When Ta incorporated on the Al sublattice in aluminium nitride (charge +1, 1 unpaired electron) is calculated with PBEsol (remark: from a small supercell, whose images affect the defect strongly; the force constants are rough; sensitive to a small gap between the defect's levels), the stretching force constant between Ta and N (the 2 nearest N) is 13.8 eV/Å², the stretching force constant between Ta and N (the 3rd nearest N) is 14.6 eV/Å² and the stretching force constant between Ta and N (the 4th nearest N) is 10.8 eV/Å².